Simulation summary

Task: estimate the hybrid DFT (HSE06) result for Fe2O(CO3)2 [P321].
Answer: computed minimum direct band gap 4.31 eV

Q: What does DFT (r2SCAN) give for RbNa2CuO2 [I4mm]?
A: The electron band mass is 0.67 m_0.

Task: estimate the r2SCAN+rVV10 result for In2Zr3Te6 [C2/m].
Answer: PDOS(EF) of indium 5s orbitals per eV per atom of In 0.054, PDOS(EF) of indium 5p orbitals per eV per atom of In 0.086, PDOS(EF) of zirconium 4d orbitals per eV per atom of Zr 1.25, PDOS(EF) of tellurium 5s orbitals per eV per atom of Te 0.009 and PDOS(EF) of tellurium 5p orbitals per eV per atom of Te 0.11

Task: estimate the DFT (r2SCAN) result for Ba2CaIn2O6 [I4/mmm].
Answer: per-atom electron population of the occupied O(2p) states 5.2 and normalized first moment of the occupied O 2p projected density of states about the VBM -1.79 eV